Computed values

α-gallium nitride, Be-on-Ga substitution paired with a Mn-on-Ga substitution, charge -1, spin 2, about Cs symmetry, nucleus: N with 1 Be at 1.83 Å, 1 Mn at 1.92 Å and 2 Ga at 1.97 Å, 1.92 Å from the atom with the most spin by PBEsol on HSE06 geometries (remark: the sign means little, as η is near 1) → quadrupole coupling eQVzz/h of ¹⁴N -1.37 MHz
2H-aluminum nitride, Ca-on-Al substitution paired with a Ga-on-Al substitution, charge 0, spin 1/2, about C1 symmetry, nucleus: N with 2 Al at 1.90 to 1.93 Å, 1 Ga at 1.95 Å and 1 Ca at 2.22 Å, with the most spin by r2SCAN on HSE06 geometries → quadrupole coupling eQVzz/h of ¹⁴N 4.20 MHz, net spin on the atom (in its Voronoi cell) 0.693 electrons